1. gas-phase dissociative ionization e⁻ + Si(NH2)(NMe2)3 → Si(NMe2)3 + NH2⁺ + 2 e⁻: r²SCAN-D4//ωB97X-D3(BJ) (remark: not checked against measurements) thermochemical threshold energy at 0 K 15.48 eV
2. Cu2O(100) with 5.6 bridging OH per nm² (a model of copper's native oxide), reaction Ru(tmm)(CO)3 → Ru(tmm)(CO)2* + CO (Ru(tmm)(CO)3 = tricarbonyl(trimethylenemethane)ruthenium) at a full inhibitor layer of (dimethylamino)trimethylsilane (bound by SiMe3(NMe2) + H* → SiC3H9* + C2H7N; 2.8 per nm²), less one molecule per cell,, 1.43 nm² cell, gas at 10 Pa: transition-state theory on HSE06-D3(BJ)//r²SCAN+rVV10 (remark: not checked against measurements; with estimated vibrations) log10 of the net rate per site in s⁻¹, ignoring competing reactions (150 °C) -20.0, log10 of the net rate per site in s⁻¹, ignoring competing reactions (250 °C) -16.5, log10 of the net rate per site in s⁻¹, ignoring competing reactions (350 °C) -14.1
3. the gas-phase dissociative ionization e⁻ + SiMe3(OMe) → SiMe2(OMe)⁺ + CH3 + 2 e⁻: ωB97M-V//ωB97X-D3(BJ) (remark: not checked against measurements) thermochemical threshold energy at 0 K 9.90 eV
4. RhAl (Pm-3m), Rh vacancy: r²SCAN + dilute-defect thermodynamics (remark: this method missed its lab check on diffusion in compounds) effective (Arrhenius) formation energy at 300 °C (stoichiometric crystal) 0.84 eV, effective (Arrhenius) formation energy at 300 °C (0.2 at.% excess Al) 0.00 eV, effective (Arrhenius) formation energy at 300 °C (0.2 at.% excess Rh) 1.69 eV
5. indium-doped zinc blende ZnO, 4.17% of cation sites, with vacancy compensation on 2.08% of cation sites, stress-free, Zn45In2O48 SQS supercell, one configuration: r²SCAN+rVV10 (remark: not checked against measurements) lattice constant a 4.556 Å
6. corundum (Al2O3), vacancy–Si defect pair (V_O–Si_Al), charge 0, spin 1/2, about C1 symmetry, nucleus: O with 3 Al at 1.81 to 1.90 Å, 2.2 Å from the atom with the most spin: PBEsol on HSE06 geometries (remark: this charge is never the stable one) isotropic ¹⁷O hyperfine coupling a -43.6 MHz, axial ¹⁷O hyperfine coupling b (A∥ = a + 2b) -6.68 MHz, quadrupole coupling eQVzz/h of ¹⁷O 1.94 MHz, net spin on the atom (in its Voronoi cell) 0.046 electrons
7. dissociative electron ionisation of an isolated Si(SiH3)Cl3 molecule into SiCl3⁺, neutral SiH3 and 2 outgoing electrons: CCSD(T)//ωB97X-D3(BJ) (remark: not checked against measurements) thermochemical threshold energy at 0 K 11.16 eV
8. CaZrO3 perovskite, film with -2% equibiaxial strain in the (001) plane, P21/m symmetry, axes apc ≤ bpc, monodomain, cell fully clamped, 0 K: r²SCAN+rVV10 with PBEsol's Born charges and ε∞ (remark: not checked against measurements) mean static permittivity 33.0, static permittivity normal to the film 35.3, static permittivity along a 22.8, static permittivity along b 40.8, static permittivity along c 35.3
9. reaction GeH3F(g) + e⁻ → GeH3⁺(g) + F(g) + 2e⁻: r²SCAN-D4//ωB97X-D3(BJ) (remark: not checked against measurements) thermochemical threshold energy at 0 K 13.41 eV
10. a-GaZnO (Ga:Zn = 1:1), Ga atom (bonded to 3 O; to 4 O without the defect; 2.52 Å from the defect) at an O vacancy (charge +2; the missing O was bonded to 2 Ga and 2 Zn; nearest metals Ga at 2.5 Å, Zn at 2.6 Å, Zn at 3.0 Å, Ga at 3.1 Å and Zn at 3.1 Å): r2SCAN (remark: not checked against measurements; a learned potential made the glass; without the cell's charged background, about 0.2 eV higher per unit of positive charge; with the core hole its sign may differ) initial-state Ga 1s binding-energy shift (relative to its element's mean in the defect-free film) 0.68 eV, initial-state Ga 1s binding-energy shift (relative to the same atom without the defect) 0.65 eV
11. adsorbed Mo(OH) on Mo(110): rev-vdW-DF2 (remark: this method missed its lab check) formation energy (against Mo(s), H2O(g) and H2(g)) 0.07 eV
12. amorphous In-Ga-Zn oxide (In:Ga:Zn = 3:1:2), O atom (bonded to 3 In and 1 Zn; 3.07 Å from the defect) (the 2nd highest in coupling of 3 such) at interstitial H (charge -1; as a hydroxyl; nearest metals Zn at 2.3 Å, Zn at 2.5 Å, In at 2.6 Å, In at 2.6 Å and In at 2.9 Å): r2SCAN (remark: such values missed their lab check; a learned potential made the glass; it may ionize in a larger cell; metals trap two of the electrons, and in HSE06 such forms are almost never as stable as charge +1) quadrupole coupling C_Q of ¹⁷O 2.16 MHz, field-gradient asymmetry η 0.84